| Crystal | System | Functional | Remark | Result |
|---|---|---|---|---|
| In-Ga-Zn oxide (amorphous, 4:2:3 metal atomic ratio) | O atom (bonded to 2 In and 1 Zn; 3.03 Å from the defect) at an O vacancy (charge 0; the missing O was bonded to 1 In, 1 Ga and 1 Zn; nearest metals Ga at 1.6 Å, Zn at 1.7 Å, In at 2.3 Å, In at 3.0 Å and Zn at 3.1 Å) | LAK on r2SCAN geometries | such values missed their lab check; a learned potential made the glass | ¹⁷O quadrupolar coupling constant C_Q 4.78 MHz |
| amorphous InGaZnO4 | O atom (bonded to 1 In and 3 Ga; 3.21 Å from the defect) at an O vacancy holding one H (charge +1; as H on metal; the missing O was bonded to 2 Ga and 1 Zn; nearest metals Ga at 1.8 Å, Zn at 2.0 Å, Ga at 2.8 Å, Zn at 3.2 Å and In at 3.3 Å) | HSE06 on r2SCAN geometries | such values missed their lab check; a learned potential made the glass | ¹⁷O quadrupolar coupling constant C_Q -3.68 MHz |
| amorphous In-Ga oxide (In:Ga = 1:1) | O atom (bonded to 2 In and 1 Ga; 2.95 Å from the defect) at an O vacancy (charge 0; the missing O was bonded to 2 In and 1 Ga; nearest metals Ga at 1.5 Å, In at 1.7 Å, In at 2.7 Å, Ga at 3.1 Å and Ga at 3.2 Å) | HSE06 on r2SCAN geometries | such values missed their lab check; a learned potential made the glass | ¹⁷O quadrupolar coupling constant C_Q 5.64 MHz |
| amorphous In-Ga-Zn oxide (In:Ga:Zn = 1:1:2) | O atom (bonded to 2 In and 2 Zn; 3.87 Å from the defect) at an O vacancy (charge 0; the missing O was bonded to 2 In and 2 Zn; nearest metals Zn at 1.7 Å, In at 2.0 Å, In at 2.1 Å, Zn at 2.4 Å and In at 3.2 Å) | LAK on r2SCAN geometries | such values missed their lab check; a learned potential made the glass; the sign means little, as η is near 1 | ¹⁷O quadrupolar coupling constant C_Q -2.65 MHz |
| amorphous In-Ga-Zn oxide (In:Ga:Zn = 4:1:1) | O atom (bonded to 1 In, 1 Ga and 1 Zn at 1.84 to 2.05 Å), defect-free, quenched sample 3 | HSE06 on r2SCAN geometries | such values missed their lab check; a learned potential made the glass | ¹⁷O quadrupolar coupling constant C_Q 5.96 MHz |
| amorphous In-Ga-Zn oxide (In:Ga:Zn = 2:1:2) | O atom (bonded to 1 In and 2 Zn; 1.73 Å from the defect) at interstitial H (charge -1; as a hydroxyl; nearest metals Zn at 2.6 Å, In at 2.7 Å, In at 2.7 Å, In at 2.8 Å and Zn at 3.0 Å) | LAK on r2SCAN geometries | such values missed their lab check; a learned potential made the glass; metals trap two of the electrons, and in HSE06 such forms are almost never as stable as charge +1; includes a lasting rearrangement of the glass; the sign means little, as η is near 1 | ¹⁷O quadrupolar coupling constant C_Q 3.01 MHz |
| In-Ga-Zn oxide (amorphous, 2:3:1 metal atomic ratio) | O atom (bonded to 2 In and 1 Zn at 1.86 to 2.14 Å), defect-free, quenched sample 2 | r2SCAN | such values missed their lab check; a learned potential made the glass | ¹⁷O quadrupolar coupling constant C_Q 3.57 MHz; quadrupole asymmetry parameter η 0.65 |
| amorphous In-Ga-Zn oxide (In:Ga:Zn = 2:1:1) | O atom (bonded to 2 In and 1 Zn; 3.13 Å from the defect) at an O vacancy holding one H (charge +1; as H on metal; the missing O was bonded to 3 In and 1 Zn; nearest metals Zn at 1.9 Å, In at 2.1 Å, In at 2.5 Å, In at 2.6 Å and Zn at 3.5 Å) | r2SCAN | such values missed their lab check; a learned potential made the glass | ¹⁷O quadrupolar coupling constant C_Q 6.52 MHz; quadrupole asymmetry parameter η 0.25 |
| amorphous In-Ga oxide (In:Ga = 3:1) | O atom (bonded to 3 In and 1 Ga; 3.33 Å from the defect) at an O vacancy (charge +2; the missing O was bonded to 3 In and 1 Ga; nearest metals Ga at 1.9 Å, In at 2.3 Å, In at 2.5 Å, In at 2.5 Å and In at 3.4 Å) | r2SCAN | such values missed their lab check; a learned potential made the glass; includes a lasting rearrangement of the glass | ¹⁷O quadrupolar coupling constant C_Q 2.38 MHz; quadrupole asymmetry parameter η 0.75 |
| gallium zinc oxide (amorphous, 2 Ga per 1 Zn) | O atom (bonded to 2 Ga and 1 Zn at 1.83 to 1.93 Å), defect-free, quenched sample 1 | r2SCAN | such values missed their lab check; a learned potential made the glass | ¹⁷O quadrupolar coupling constant C_Q 4.81 MHz; quadrupole asymmetry parameter η 0.35 |
| indium zinc oxide (amorphous, 1 In per 2 Zn) | O atom (bonded to 2 In and 1 Zn; 3.51 Å from the defect) at an O vacancy (charge +2; the missing O was bonded to 4 In; nearest metals In at 2.4 Å, In at 2.4 Å, In at 2.5 Å, In at 2.7 Å and Zn at 3.0 Å) | r2SCAN | such values missed their lab check; a learned potential made the glass; the structure isn't a minimum in HSE06 | ¹⁷O quadrupolar coupling constant C_Q 3.35 MHz; quadrupole asymmetry parameter η 0.20 |
| In-Ga-Zn oxide (amorphous, 2:2:1 metal atomic ratio) | O atom (bonded to 2 In and 1 Ga; 3.64 Å from the defect) at interstitial H (charge +1; as a hydroxyl; nearest metals Zn at 2.4 Å, In at 2.6 Å, In at 2.7 Å, Zn at 2.8 Å and Ga at 2.9 Å) | HSE06 on r2SCAN geometries | such values missed their lab check; a learned potential made the glass | ¹⁷O quadrupolar coupling constant C_Q 4.08 MHz |
| In-Ga-Zn oxide (amorphous, 10:1:1 metal atomic ratio) | O atom (bonded to 4 In at 2.19 to 2.30 Å), defect-free, quenched sample 3 | r2SCAN | such values missed their lab check; a learned potential made the glass | ¹⁷O quadrupolar coupling constant C_Q 2.61 MHz; quadrupole asymmetry parameter η 0.56 |
| amorphous In-Zn oxide (In:Zn = 1:5) | O atom (of a hydroxyl; neighbours Zn at 1.97 Å (which has 5 O), Zn at 2.03 Å (5 O), Zn at 2.10 Å (5 O); H at 0.969 Å; 0.97 Å from the defect) at interstitial H (charge +1; as a hydroxyl; nearest metals Zn at 2.4 Å, Zn at 2.5 Å, Zn at 2.6 Å, Zn at 2.6 Å and Zn at 2.7 Å) | LAK on r2SCAN geometries | such values missed their lab check; a learned potential made the glass; includes a lasting rearrangement of the glass | ¹⁷O quadrupolar coupling constant C_Q -6.97 MHz; quadrupole asymmetry parameter η 0.10 |
| In-Ga-Zn oxide (amorphous, 3:2:1 metal atomic ratio) | O atom (bonded to 4 In; 3.84 Å from the defect) at interstitial H (charge -1; as H on metal; nearest metals In at 1.7 Å, Zn at 2.8 Å, In at 3.1 Å, Ga at 3.2 Å and Ga at 3.2 Å) | LAK on r2SCAN geometries | such values missed their lab check; a learned potential made the glass; usually not the lowest form at this charge; the sign means little, as η is near 1 | ¹⁷O quadrupolar coupling constant C_Q -2.28 MHz |
| In-Ga-Zn oxide (amorphous, 1:2:1 metal atomic ratio) | O atom (bonded to 1 In and 2 Ga; 3.85 Å from the defect) at interstitial H (charge -1; as a hydroxyl; nearest metals Ga at 2.3 Å, In at 2.4 Å, Ga at 2.6 Å, Zn at 2.6 Å and In at 2.6 Å) | LAK on r2SCAN geometries | such values missed their lab check; a learned potential made the glass; metals trap two of the electrons, and in HSE06 such forms are almost never as stable as charge +1; includes a lasting rearrangement of the glass; the sign means little, as η is near 1 | ¹⁷O quadrupolar coupling constant C_Q -4.90 MHz |
| indium gallium oxide (amorphous, 1 In per 2 Ga) | O atom (bonded to 1 In and 2 Ga; 1.92 Å from the defect) at interstitial H (charge -1; as a hydroxyl; nearest metals Ga at 2.5 Å, In at 2.6 Å, Ga at 2.6 Å, In at 2.8 Å and Ga at 2.9 Å) | r2SCAN | such values missed their lab check; a learned potential made the glass; metals trap two of the electrons, and in HSE06 such forms are almost never as stable as charge +1; includes a lasting rearrangement of the glass | ¹⁷O quadrupolar coupling constant C_Q 4.51 MHz; quadrupole asymmetry parameter η 0.72 |
| amorphous In$_2$O$_3$ (a-In$_2$O$_3$) | O atom (bonded to 4 In at 2.16 to 2.34 Å), defect-free, quenched sample 3 | HSE06 on r2SCAN geometries | such values missed their lab check; a learned potential made the glass | ¹⁷O quadrupolar coupling constant C_Q 2.45 MHz |
| In-Ga-Zn oxide (amorphous, 1:3:2 metal atomic ratio) | O atom (bonded to 1 In, 1 Ga and 1 Zn at 1.83 to 2.15 Å), defect-free, quenched sample 5 | r2SCAN with semicore states | such values missed their lab check; a learned potential made the glass | ¹⁷O quadrupolar coupling constant C_Q 5.30 MHz |
| In-Ga-Zn oxide (amorphous, 5:1:6 metal atomic ratio) | O atom (bonded to 2 In and 2 Zn at 1.91 to 2.32 Å), defect-free, quenched sample 4 | LAK on r2SCAN geometries | such values missed their lab check; a learned potential made the glass; the sign means little, as η is near 1 | ¹⁷O quadrupolar coupling constant C_Q -2.22 MHz |
| gallium zinc oxide (amorphous, 1 Ga per 1 Zn) | O atom (bonded to 2 Ga and 1 Zn; 3.27 Å from the defect) at an O vacancy (charge +2; the missing O was bonded to 1 Ga and 2 Zn; nearest metals Ga at 1.8 Å, Zn at 2.1 Å, Zn at 2.2 Å, Ga at 3.2 Å and Zn at 3.5 Å) | LAK on r2SCAN geometries | such values missed their lab check; a learned potential made the glass; the sign means little, as η is near 1 | ¹⁷O quadrupolar coupling constant C_Q -4.64 MHz |
| amorphous Ga$_2$O$_3$ (a-Ga$_2$O$_3$) | O atom (bonded to 3 Ga; 2.75 Å from the defect) at an O vacancy (charge +2; the missing O was bonded to 3 Ga; nearest metals Ga at 2.2 Å, Ga at 2.3 Å, Ga at 2.7 Å, Ga at 3.3 Å and Ga at 3.8 Å) | LAK on r2SCAN geometries | such values missed their lab check; a learned potential made the glass | ¹⁷O quadrupolar coupling constant C_Q 6.58 MHz |
| indium zinc oxide (amorphous, 1 In per 3 Zn) | O atom (bonded to 1 In and 3 Zn at 1.91 to 2.16 Å) (the highest in coupling of 3 such), defect-free, quenched sample 4 | r2SCAN with semicore states | such values missed their lab check; a learned potential made the glass | ¹⁷O quadrupolar coupling constant C_Q 2.88 MHz |
| gallium zinc oxide (amorphous, 5 Ga per 1 Zn) | O atom (bonded to 3 Ga; 2.41 Å from the defect) at an O vacancy holding one H (charge -1; as H on metal; the missing O was bonded to 3 Ga; nearest metals Ga at 1.6 Å, Ga at 1.8 Å, Ga at 2.1 Å, Ga at 3.4 Å and Ga at 3.4 Å) | LAK on r2SCAN geometries | such values missed their lab check; a learned potential made the glass; metals trap two of the electrons, and in HSE06 such forms are almost never as stable as charge +1 | ¹⁷O quadrupolar coupling constant C_Q 3.95 MHz |